Computed values

Within r²SCAN, Ca substituting for Sr in Al2InMgSr [Imm2, no. 44] (1 out of 9) is found to have a substitution energy E_sub of 0.3 eV.
Within r²SCAN+rVV10, Pd2Pt7(0001) [P-31m, no. 162] (13.5 Å thick layer) is found to have a γ_surf of 2.0 J m-2.
Se substituting for Zn in perovskite ZnGeO3 [Pnma, no. 62] (1 out of 8) was studied in r²SCAN+D3(BJ)-ATM, where its substitution energy E_sub equals 5.2 eV.
Within GGA-PBEsol, IrFe7 [I4/mmm, no. 139] is found to have a net spin moment of 2.2 Bohr magnetons per atom.
Sn4InAl3Ba4H4 [P3m1, no. 156] was studied in GGA-PBEsol, where its mixing enthalpy with respect to P3m1 BaInSnH and P3m1 BaAlSnH equals 1.429 meV atom⁻¹.
The (100) surface of Au3CuIn [Pmmn] (8.3 Å film) was studied in GGA-PBEsol, where its γ_surf equals 1.0 J m-2.
Cu3VZr2 [R-3m, no. 166] was studied in AM05, where its electronic DOS in a window of about ±0.4 eV centered on the Fermi energy equals 1.101 states/eV per atom, its spin polarization near EF equals 0.44 % and its highest spin moment of any atom equals 0.549 μ_B.
The neutral H interstitial in Rh5MnSe8 [I-4m2, no. 119] (28-atom supercell) was studied in r²SCAN (remark: doubtful), where its electronic DOS in a window of about ±0.4 eV centered on the Fermi energy equals 0.365 states/eV per atom, its spin polarization near EF equals 14.27 %, its net spin magnetization integrated over the cell equals 5.136 μ_B and its highest spin moment of any atom equals 3.851 μ_B.
Ca5BaAs6 [Amm2, no. 38] was studied in SCAN+rVV10 (remark: doubtful: the gap is so narrow that the bands may be crossed or inverted), where its calculated E_gap equals 0.1 eV.
Within HSE12, Zr2AuC [P21/m] is found to have an electronic DOS in a window of about ±0.4 eV centered on the Fermi energy of 0.385 states/eV per atom.
CuRbCs4Sb2(10-10) [R-3m, no. 166] (9.1 Å thick layer) was studied in r²SCAN+rVV10, where its γ_surf equals 0.3 J m-2.
Al2Ga6P3As5 [Pm, no. 6] was studied in evGW0@r²SCAN, where its calculated maximum gap around the Fermi energy equals 1.868 eV and its calculated energy separation between the highest filled and lowest empty states equals 1.868 eV.
Within GGA-PBEsol, Sn substituting for Al (6-fold site) in Al5NiLa3 [P-62m, no. 189] (10% Sn substitution) is found to have an electronic DOS in a window of about ±0.4 eV centered on the Fermi energy of 0.658 states/eV per atom.
HgTl2Br4(001) [C2/m, no. 12] (14.8 Å thick layer) was studied in PET-MAD-S 1.6 (machine-learned potential), where its γ_surf equals 0.1 J m-2.
GaIn2Sc2N5 [Immm, no. 71] was studied in HSE, where its atomic volume equals 11 Å3/atom.
Within vdW-DF3-opt1, Mn2Fe [C2/c] is found to have an electronic DOS in a window of about ±0.2 eV centered on the Fermi energy of 1.076 states/eV per atom.
Within GGA-PBEsol, the (010) surface of Ba6PtS5 [C2/m] (6.7 Å film) is found to have a CBM depth below vacuum of 2.7 eV.
Within BEEF-vdW, a (10-10) film of Mn2Ge (about 14 Å thick) is found to have an electronic DOS in a window of about ±0.2 eV centered on the Fermi energy of 0.948 states/eV per atom, a spin polarization near EF of -18.38 % and a highest spin moment of any atom of 3.499 μ_B.
Neutral antisite La on the Mg sublattice (site 2 of 2) in LaMg2 [P63/mmc, no. 194] (36-atom supercell) was studied in r²SCAN, where its electronic DOS in a window of about ±0.4 eV centered on the Fermi energy equals 0.986 states/eV per atom.
P substituting for Te (next to 2 V and 1 Zr) in a sheet of VZr2S4Te2 (1 out of 6) was studied in r²SCAN, where its lattice constant a equals 3.635 Å, its lattice parameter b equals 19.05 Å, its vertical height h between the lowest and highest atoms equals 3.853 Å, its average distance from the dopant site to its 3 nearest neighbors equals 2.410 Å and its areal strain based on area per atom equals -0.440 %.
Within GGA-PBEsol, a neutral Ta-site vacancy in AlCoTaLi [F-43m, no. 216] (32-atom supercell) is found to have a calculated maximum gap around the Fermi energy of 0.782 eV and a calculated energy separation between the highest filled and lowest empty states of 0.000 eV.
Within HSE, Si4GeSn3 [P3m1] is found to have an electronic DOS in a window of about ±0.4 eV centered on the Fermi energy of 0.015 states/eV per atom.
The (001) surface of BaIrO5 [P-1] (13.2 Å film) was studied in HSE12s (remark: doubtful), where its calculated E_gap equals 0.4 eV.
Within r²SCAN, Ga5In3Sb8 [P-4m2, no. 115] is found to have a lattice constant a of 8.898 Å and a cell length c of 6.291 Å.